According to CCSD(T)//ωB97X-D3(BJ), the gas-phase DI channel e⁻ + CBrI3 → 2e⁻ + CBrI2⁺ + I has a thermochemical threshold E_th(0 K) of 9.15 eV.

According to ωB97M-V//ωB97X-D3(BJ), the electron-attachment-induced cleavage of vapor-phase AsF2 into neutral AsF and the atomic fluorine anion (remark: not checked against measurements) has a thermochemical threshold E_th(0 K) of 1.25 eV.

According to CCSD(T)//ωB97X-D3(BJ), the gas-phase ion-pair formation e⁻ + SiMe(NH2) → SiMe⁺ + NH2⁻ + e⁻ (remark: not checked against measurements) has a thermochemical threshold E_th(0 K) of 10.79 eV.

According to B2GP-PLYP-D3(BJ)//ωB97X-D3(BJ), the gas-phase dissociative electron attachment e⁻ + SiMe3(NHtBu) → SiMe2(NHtBu) + CH3⁻ (remark: not checked against measurements) has a thermochemical threshold E_th(0 K) of 3.84 eV.

At the PBE0-D3(BJ)//ωB97X-D3(BJ) level, GeFI2⁻ formation by electron attachment to gas-phase GeFI3 with loss of a neutral iodine atom (remark: not checked against measurements) shows a thermochemical threshold E_th(0 K) of -1.28 eV.

At the r2SCAN-D4//ωB97X-D3(BJ) level, the gas-phase dissociative electron attachment e⁻ + Ni(CO)2(NMe3) → Ni(CO)2⁻ + NMe3 (remark: not checked against measurements; the double hybrid and the other functionals disagree) shows a thermochemical threshold E_th(0 K) of 0.46 eV.

At the B2GP-PLYP-D3(BJ)//ωB97X-D3(BJ) level, the gas-phase dissociative ionization e⁻ + Hf(NEt2) → Hf⁺ + NEt2 + 2 e⁻ (remark: not checked against measurements; an atom's spin-orbit lowering may be too small) shows a thermochemical threshold E_th(0 K) of 10.51 eV.

At the ωB97M-V//ωB97X-D3(BJ) level, the gas-phase dissociative ionization e⁻ + W(NtBu)(NMe2)2 → W(NtBu)(NMe2)⁺ + NMe2 + 2 e⁻ (remark: not checked against measurements; a ground state's spin is unsure; spin-contaminated) shows a thermochemical threshold E_th(0 K) of 10.23 eV.